Computed values

Crystal; Space group; Case; Theory; Remark; Result
bulk MnCl2; R-3m; etch reaction MnCl2(s) + 2 CH3OH(g) → Mn(OCH3)2(g) + 2 HCl(g); HSE06-D3(BJ)//r2SCAN+rVV10; only r2SCAN+rVV10 has a lab check's verdict; ΔE_overall per atom removed 4.33 eV
monoclinic zirconia; -; complex of substitutional Nb on the Zr site and H at an interstitial site (Nb_Zr–H_i), charge -1, spin 1/2, about C1 symmetry, nucleus: O with 3 Zr at 2.13 to 2.23 Å and 1 Nb at 2.24 Å, 2.24 Å from the atom with the most spin; HSE06 hybrid DFT; -; "isotropic ¹⁷O HFCC 0.72 MHz; anisotropic ¹⁷O hyperfine coupling constant b (A∥ = a + 2b) -3.07 MHz; ¹⁷O nuclear quadrupole coupling e²Qq/h -1.17 MHz; asymmetry parameter η 0.30; atomic spin population (Voronoi partitioning) 0.026 electrons; p-projected spin magnetization within the atom's PAW sphere 0.004 electrons"